Calculated properties

PBEsol on HSE06 geometries run on HfO2 in Pca21, C on O's site next to F on O's site, charge 0, spin 1/2, on the O site with 3 Hf at a mean 2.10 Å and the O site with 4 Hf at a mean 2.18 Å, about C1 symmetry, nucleus: F with 3 Hf at 2.19 to 2.29 Å and 1 O at 2.44 Å, part of the defect, 2.79 Å from the atom with the most spin (remark: this charge is never the stable one; the electron may be partly the host's own; in a test radical the isotropic part was over 25% off the all-electron value) finished: isotropic ¹⁹F hyperfine coupling a = -6.16 MHz, axial ¹⁹F hyperfine coupling b (A∥ = a + 2b) = 2.73 MHz
r2SCAN on HSE06 geometries run on C in Fd-3m, Al on C's site next to O on C's site, charge 0, spin 1/2, about Cs symmetry, nucleus: C with 4 C at 1.53 to 1.54 Å, 3.7 Å from the atom with the most spin, mean of 2 alike finished: net spin on the atom (in its Voronoi cell) = 0.011 electrons
HSE run on rutile GeO₂, defect pair of an arsenic-on-germanium substitution and an oxygen-site vacancy, spin-1/2 center with charge 0, near-Cs symmetry (remark: this charge is never the stable one) finished: net spin on all the As atoms = 0.08 electrons, net spin on all the Ge atoms = 0.46 electrons, net spin on all the O atoms = 0.46 electrons
GGA-PBEsol run on a-SiO₂ (4.1 OH/nm²), band of the bend of OH bonded to Si (mixed with the motion of the slab's own bonds; the lower in wavenumber of 2 such; one mode per cell) at the reacting site before the step O-H* + SiMe3Cl → O-SiMe2Cl* + CH4, cell area 1.5 nm² (remark: not checked against measurements; one small patch, and a learned potential made the glass; less sure, as it couples to atoms that were held) finished: infrared intensity (per cell, field normal to the surface) = 21 km/mol